{"compound": "cyclic CH(SiI3)CHCHCHCH adsorbed on Si-terminated NbSi2(10-12)", "method": "rev-vdW-DF2", "vibrational zero-point energy change accompanying adsorption [eV]": 0.01, "net Bader charge of the adsorbate [e]": -1.34, "work function change upon adsorption at one adsorbate per 1.53 nm² [eV]": -0.60, "highest harmonic wavenumber of the adsorbate [cm-1]": 3116}